crystal, symmetry, case, functional, local magnetic moment on Mn [μ_B]
Mo3Si (trimolybdenum silicide), Pm-3n, Mn_Mo, RPBE on r2SCAN geometries, 1.78